surface reaction Rh(CH2CHCH2)(CO)2(ads) + O(ads) → Rh(CH2CHCH2)(CO)(ads) + CO2(ads) on Rh(211) bearing 7.5 preadsorbed O per nm², slab cell with a surface area of 1.07 nm² by rev-vdW-DF2 (remark: this method missed its lab check on clean surfaces' barriers; the layer rearranges into a higher form than its reference, and a lower one may exist; the barrier may be too low, as DFT didn't follow the whole path; DFT didn't follow the whole path) -> activation barrier from reactants adsorbed at infinite separation 1.34 eV
the reaction Ir(cod)(Cp)* + O* → Ir(cyclo[CCHCHCHCH])(cod)* + OH* on Ir(111) precovered with 7.4 O per nm², 1.61 nm² cell, cod: 1,5-cyclooctadiene by RPBE//rev-vdW-DF2 (remark: a lower path, on which other bonds change too, may exist) -> activation barrier from reactants adsorbed at infinite separation 0.81 eV